{"compound": "AgCu2SiS4", "space_group": "I-42m, tetragonal", "method": "HSEsol+SOC", "DOS within ~0.2 eV of E_F [states/eV per atom]": 0.616}
{"compound": "Hf2MnVPt4", "space_group": "Cmmm, orthorhombic", "system": "at the lattice parameters of Mo2MnVPt4", "method": "DFT-r2SCAN", "softest optical mode frequency at q = 0 (negative if unstable) [cm-1]": 85.79}
{"compound": "Zn2ZrN2", "space_group": "P-3m1, trigonal", "method": "r2SCAN+SOC", "volume [Å3/atom]": 12.6}
{"compound": "SiGe3", "space_group": "R3m", "system": "+1.5% biaxial strain in the (0001) plane", "method": "r2SCAN+rVV10", "total energy per atom referenced to zero strain [meV atom⁻¹]": 5.866, "⟨σ_∥⟩ (tension positive) [GPa]": 2.784}